Calculations on a Ga-for-Hg substitution (GaHg) in Li2HgBr4 (P-42m) (1 in 4) with PET-OMat-S (machine-learned potential) yield a substitution energy of -0.32 eV.

With DFT-HSE06, we obtain for a Ga-for-Pb substitution (GaPb) (site 2 of 3) in ordered PbSe0.25Te0.75 (Pmmm) (1 in 16) (remark: doubtful) a substitution energy of 1.03 eV.

With DFT-HSE06, we obtain for a C-for-B substitution (CB) in BaSrPt8B2 (P6/mmm) (1 in 6) a substitution energy of 2.46 eV.

With r²SCAN+D3(BJ), we obtain for a Sr-for-La substitution (SrLa) (17-fold site) in La3Ru2Zn9 (C2/m) (1 in 6) a substitution energy of 0.97 eV.

Calculations on a Ti-for-Sn substitution (TiSn) in A15 Mo3Sn (1 in 8) with MACE-MPA-0 (machine-learned potential) yield a substitution energy of -0.53 eV.

With r²SCAN+SOC, we obtain for a Na-for-Cu substitution (NaCu) (site 2 of 2) in kesterite Cu2ZnGeTe4 (1 in 8) (remark: doubtful: it includes the strain energy of another functional's geometry) a substitution energy of -0.89 eV.

With SevenNet-l3i5+D3(BJ) (machine-learned potential), we obtain for a Ca-for-Y substitution (CaY) in La2YAlO6 (R-3) (1 in 4) a substitution energy of 2.52 eV.

With DFT-PBEsol, we obtain for a Nb-for-Sn substitution (NbSn) in cobalt distannide (I4/mcm) (1 in 16) a substitution energy of 0.36 eV.

Calculations on a Na-for-Ca substitution (NaCa) in brownmillerite dicalcium aluminate (1 in 8) with AM05 (remark: doubtful: it includes the strain energy of another functional's geometry) yield a substitution energy of 4.46 eV.

With DFT-HSE06, we obtain for a Sc-for-Ba substitution (ScBa) (site 2 of 2) in Ba2ZnO3 (C2/c) (1 in 8) (remark: doubtful: it includes the strain energy of another functional's geometry) a substitution energy of 0.34 eV.

With r²SCAN+D3(BJ)+SOC, we obtain for a P-for-Se substitution (PSe) (site 7 of 7) in Pt3ZrTeSe7 (P3m1) (1 in 21) (remark: doubtful: it includes the strain energy of another functional's geometry) a substitution energy of 0.17 eV.

Calculations on a Mo-for-Fe substitution (MoFe) in iron monoboride (Cmcm) (1 in 12) with DFT-r2SCAN (remark: doubtful: two programs disagree under PBEsol) yield a substitution energy of 0.10 eV.